W [Im-3m], in shear on (112) along [11-1], other stresses relaxed | r2SCAN (remark: past the first instability in r2SCAN) | Cauchy shear stress at 31.5% shear strain: 27.2 GPa | Cauchy shear stress at 35% shear strain: 28.2 GPa | Cauchy shear stress at 38.5% shear strain: 28.3 GPa | Cauchy shear stress at 42% shear strain: 27.6 GPa
α-Al2O3 [R-3c], Se on O's site, net spin 0 μB at charge +2 and 1 μB at charge +1 | HISS + one-dimensional multiphonon theory with HSE06 coupling (remark: one charge is never the lowest (negative U); a lower electronic state was found; one vibration describes it poorly; such values missed their lab check badly, and real capture can be far faster) | direct non-radiative multiphonon capture cross-section for holes at 300 K, defect initially in charge state +1: 1.8e-18 cm²
Ru(CH2C(CH)CH2)(cymene) adsorbed on Ru(0001), cymene: p-cymene | rev-vdW-DF2 (remark: this method missed its lab check) | energy of formation from Ru(s), CH$_4$(g) and H$_2$(g): 10.29 eV
gas-phase dissociation SiMe2(NEtMe) → SiMe2 + NEtMe | PBE0-D3(BJ)//ωB97X-D3(BJ) (remark: not checked against measurements) | ΔE$_{diss}$(0 K): 2.94 eV
amorphous InGaZnO$_4$ surface with OH at an areal density of 6.9 nm⁻², C atom (bonded to H and 2 C, and to In of the surface) of intact adsorbed MgCp2, surface coverage 0.86 nm⁻² | r2SCAN ΔSCF on r2SCAN+rVV10 geometries (remark: its lab check passed, but had no case like this; one small patch, and a learned potential made the glass; the surface is metastable, as it has a lower form; partly dissociated, with a bond stretched by over 18%; a bond of the surface opens) | C 1s binding energy (referenced to the vacuum level of the adsorbate-free surface, calibrated to one measured line): 289.00 eV
freestanding (010)-oriented HfO$_2$ thin film 8 cation layers thick, cut from the ferroelectric orthorhombic Pca2_1 phase, polar axis ∥ c, adsorbate-free | HSE06 on r2SCAN+rVV10 geometries (remark: this method missed its lab check; the k-mesh can miss a band edge) | IP (bulk VBM, average of both sides): 8.57 eV
zinc-blende Si$_{0.5}$Ge$_{0.5}$ [#216], H–vacancy complex ($\mathrm{H_{i}}$–$\mathrm{V_{Si}}$), an ordered alloy, charge -2, spin 1/2, about Cs symmetry, nucleus: Ge with 4 Si at 2.41 to 2.43 Å, 4.17 Å from the atom with the most spin, mean of 2 alike | HSE06 (remark: the isotropic part lacks core polarization) | ⁷³Ge Fermi contact hyperfine interaction: -11.4 MHz | ⁷³Ge anisotropic hf coupling A$_{aniso}$ (A∥ = A$_{iso}$ + 2A_aniso): -1.77 MHz
conversion of Si(OH)$_2$(CH$_3$)(OSiH$_3$) and NH$_3$ to Si(OH)$_2$(CH$_3$)(NH$_2$) and SiH$_3$(OH) in an aqueous medium, pure water as a continuum only, non-dissociated solutes at 1 mol/L | LC-ωPBE-D3(BJ)/SMD//B3LYP-D4 (remark: checked against only a few measurements) | ΔG$_{rxn}$ at 25 °C: 52.8 kJ/mol
coincidence interface of Rh(111) with O-terminated α-quartz SiO2(0001), 13:4 supercell match, relative rotation 13.9°, with the strain (-1.5% and -1.5%) applied to SiO$_2$ | RPBE (remark: the same calculation in r2SCAN missed its lab check; an idealized interface; the bare oxygen-rich face may have a lower form; its electronic or magnetic state is unsure; the clean interface may be only metastable) | interfacial work of separation, each face keeping its own interfacial atoms: 2.83 J m-2
gas-phase dissociative electron attachment e⁻ + Se(OH)(OMe) → Se(OH)⁻ + OCH3 | CCSD(T)//ωB97X-D3(BJ) (remark: not checked against measurements) | reaction threshold energy from thermochemistry at 0 K: 0.73 eV
monoclinic Ga$_2$O$_3$, N substitutional on O, 1 × 10²⁶ m⁻³ uncharged defects, 1 unpaired electron each, on triply coordinated O sites with two tetrahedrally coordinated Ga neighbors | PBEsol (partly with r2SCAN force constants) + T-matrix and Boltzmann transport (remark: the same calculation in r2SCAN missed its lab check; leaves out scattering by the defect's spin or reorientation; the longest shear waves are probably too slow) | mean defect-induced phonon scattering rate at 1 THz: 0.042 ns⁻¹
gaseous Pt(O2CH)2, name: bis(formato)platinum | ωB97M-V without VV10//ωB97X-D3(BJ) | permanent electric dipole moment: 0.00 D
N(CH$_3$)$_3$ transfer from adsorbed Al(N(CH$_3$)$_3$) to the Al-terminated RuAl(100) surface leaving an adsorbed Al atom | RPBE//rev-vdW-DF2 (remark: this method puts whole depositions too far uphill) | energy of reaction with all species adsorbed separately: -0.13 eV
the gas-phase reaction Rh(iPr-amd)(C2H4)2 + H2 → RhH(C2H4)2 + HiPr-amd, iPr-amd: N,N'-diisopropylacetamidinato | PBE0-D3(BJ) | transition-state imaginary wavenumber (magnitude): 513 cm⁻¹ | H-H distance of the breaking bond at the TS: 0.886 Å | transition-state Rh-N bond length (bond being broken): 2.614 Å | r‡(N···H), forming: 1.585 Å | r‡(Rh···H), forming: 1.797 Å
a-InGaZnO (In:Ga:Zn = 1:2:1), Zn atom (neighbours O at 1.98, 1.99, 2.00, 2.23 and 2.34 Å; nearest metal Zn at 2.94 Å; 4.29 Å from the defect) at interstitial H (charge 0; as H on metal; nearest metals Zn at 1.7 Å, Ga at 2.3 Å, Ga at 2.6 Å, Ga at 2.9 Å and Ga at 3.0 Å) | r2SCAN (remark: a learned potential made the glass; the isotropic part lacks core polarization; this form is never the stable one in HSE06) | zinc-67 isotropic hyperfine constant: 6.8 MHz | smallest-magnitude principal component of the zinc-67 hyperfine interaction: 5.5 MHz | intermediate-magnitude principal value of the ⁶⁷Zn hyperfine tensor: 6.4 MHz | largest-magnitude principal value of the ⁶⁷Zn hyperfine tensor: 8.7 MHz
amorphous HfO2 on monolayer WSe2, Se atom (bonded to 3 W at 2.49 to 2.54 Å; 3.1 Å from the defect's centre; 1.7 Å into the monolayer WSe2 from the interface) at a Se vacancy (charge 0; 1.6 Å into the monolayer WSe2 from the interface) in a stack | PBEsol ΔSCF on HSE06+D3(BJ) geometries (remark: atoms' shifts narrowly missed their lab check; one small model of the interface) | change in the same atom's Se 3d binding energy on introducing the defect: -0.02 eV | initial-state component of the Se 3d CLS vs. the same atom in the defect-free cell: 0.00 eV | final-state contribution to the Se 3d core-level shift relative to the same atom without the defect: -0.02 eV